With HSE06 (partly with r2SCAN force constants) + T-matrix and Boltzmann transport, we obtain for interstitial Fe in 4H-SiC [P63mc] (4H polytype, charge -2, no free-carrier scattering, 1e20 defects/cm³, averaged over directions) (remark: the same calculation in r2SCAN missed its lab check on dopants that give free carriers; the defect's scattering is probably a little low; from a small supercell, whose images affect the defect strongly) a kL (T = 200 K) of 344 W m⁻¹ K⁻¹, a kL (T = 400 K) of 152 W m⁻¹ K⁻¹ and a kL (T = 600 K) of 104 W m⁻¹ K⁻¹.

Calculations on the reaction Ru(chd)(CO)* → Ru(chd)* + CO* on Ru/Si-terminated CsCl-type RuSi(110) (chd: 1,3-cyclohexadiene) with rev-vdW-DF2 (remark: this method missed its lab check) yield an intrinsic activation energy of the surface step, from the adsorbed reactant of 0.64 eV.